DFT results

crystal	system	theory	average length of the Al–Cl bonds [Å]	average length of the Al–Se bonds [Å]	intermolecular d<sub>min</sub>(Cl···H) [Å]	intermolecular d<sub>min</sub>(Cl···C) [Å]	min. intermol. Cl-Cl dist. [Å]	intermolecular d<sub>min</sub>(Se···Al) [Å]
solid Al(C2H6Se)Cl3 (C2H6Se has SMILES C[Se]C)	molecular crystal, space group Pbcm, 4 formula units per primitive cell	rev-vdW-DF2	2.140	2.516	2.77	3.51	3.59	3.99